DFT results

Al2As3Ga2Sb in R3m was studied in DFT (PBEsol), where its calculated VBM–CBM gap equals 0.0 eV. BaEuO6Ti2 in I-42m was studied in MACE-MPA-0 (machine-learned potential) (remark: doubtful: the cell and its end members may not have kept one structure), where its excess enthalpy over a mechanical mixture of I4/mcm EuTiO3 and I4/mcm BaTiO3 equals 13.71 meV/atom. An ultrathin sheet of ordered InSe0.5S0.5 in P-3m1 (2 layers) was studied in PBEsol+D3, where its calculated VBM–CBM gap equals 1.2 eV. Within DFT (PBE), MoSi6W2(100) in Fmmm (4.6 Å film) is found to have a γ_surf of 2.2 J/m2. Within BLYP, ordered TiSi0.5Ge0.5 in Pmmm (remark: doubtful: it includes the strain energy of another functional's geometry) is found to have a ΔH_f of -0.2 eV per atom. Within DFT (PBEsol), HfMnNb2P2 in Pmn21 is found to have a calculated VBM–CBM gap of 0.0 eV. Within r2SCAN+rVV10, Cu4OSe(110) in P-43m (13.2 Å film) is found to have an E_vac − E_VBM of 5.3 eV. HfMo(010) in Cmmm (12.3 Å film) was studied in rev-vdW-DF2, where its work function equals 4.2 eV.